First-principles data

| formula | case | functional | remark | result |
|---|---|---|---|---|
| a-InGaZnO₄ at a low density of 5.53 g/cm³ | H atom (neighbours Zn at 1.58 Å (which has 2 O), Zn at 1.88 Å (4 O); nearest O at 2.47 and 2.62 Å) at an O vacancy with one H 2.3 Å away (charge 0; as H on metal; the missing O was bonded to 1 Ga and 2 Zn; the metals nearest to the vacant site are Ga at 1.6 Å, Zn at 2.0 Å, Zn at 2.7 Å, Ga at 3.0 Å and Ga at 3.7 Å) | LAK on r²SCAN geometries | not checked against measurements; a learned potential made the glass; the structure isn't a minimum in HSE06; it may ionize in a larger cell; this form is never the stable one in HSE06 | isotropic ¹H hyperfine coupling 210 MHz; principal ¹H hyperfine value (smallest in size) 206 MHz; principal ¹H hyperfine value (middle in size) 209 MHz; principal ¹H hyperfine value (largest in size) 216 MHz |
| Ga-Zn-O in the amorphous phase (Ga:Zn at. ratio 5:1) | H that isn't a hydroxyl's at interstitial H (charge 0; with a neutral H atom or a hole on O) | LAK on r²SCAN geometries | a learned potential made the glass; such forms are almost never the stable ones | isotropic ¹H hyperfine coupling (mean over 6 sites) 1161 MHz; isotropic ¹H hyperfine coupling (lowest of 6 sites) 1071 MHz; isotropic ¹H hyperfine coupling (highest of 6 sites) 1260 MHz; scatter (1σ) of the isotropic ¹H hyperfine coupling (over 6 sites) 63 MHz |